- ordered BaRhGe0.5Si0.5 (P4mm): r2SCAN+rVV10 reflectance (λ = 450 nm) 36 %, reflectance (λ = 550 nm) 34 %, reflectance (λ = 633 nm) 44 %, reflectance (λ = 650 nm) 46 %